We ran revPBE on ordered AgCl0.5Br0.5 (P4/nmm) and found that its average volume per atom is 25 Å³/atom.

We ran PBE on V10CoBiSb4 (I422) and found that its average volume per atom is 16 Å³/atom.